1. K2ZnGeBr6 (R3): r²SCAN+rVV10 magnitude of the Ge quadrupole coupling constant 16.8 MHz, highest nuclear quadrupole resonance frequency of germanium 2.80 MHz
2. YbZn$_2$As$_2$ (P$\bar{3}$m1, #164): DFT-r2SCAN magnitude of the As quadrupole coupling constant 15.1 MHz, highest nuclear quadrupole resonance frequency of arsenic 7.57 MHz
3. Ni(NO$_3$)$_2$·2H$_2$O (P2$_1$/c, #14): r²SCAN+U+rVV10 magnitude of the N quadrupole coupling constant 0.502 MHz, highest nuclear quadrupole resonance frequency of nitrogen 0.460 MHz
4. ZrNb2Pd9 (I4/mmm): DFT-r2SCAN magnitude of the Nb quadrupole coupling constant 26.7 MHz, highest nuclear quadrupole resonance frequency of niobium 4.45 MHz
5. LaPuPd2As2O2 (P4mm): DFT-r2SCAN magnitude of the O quadrupole coupling constant 0.914 MHz, highest nuclear quadrupole resonance frequency of oxygen 0.254 MHz
6. CsPuHCl$_6$ (P1, #1): r²SCAN+U magnitude of the H quadrupole coupling constant 0.101 MHz, highest nuclear quadrupole resonance frequency of hydrogen 0.077 MHz
7. CoPd2O6 (P-31m): r²SCAN+U+rVV10 magnitude of the O quadrupole coupling constant 3.04 MHz, highest nuclear quadrupole resonance frequency of oxygen 0.912 MHz
8. CaCrTeO$_6$ (P$\bar{3}$1c, #163): DFT-r2SCAN magnitude of the Cr quadrupole coupling constant 29.9 MHz, highest nuclear quadrupole resonance frequency of chromium 14.9 MHz, principal component of the electric field gradient at the tellurium site 11.5 ×10²¹ V/m², Te quadrupolar asymmetry parameter η$_Q$ 0.15, principal component of the electric field gradient at the oxygen site 9.79 ×10²¹ V/m², O quadrupolar asymmetry parameter η$_Q$ 0.78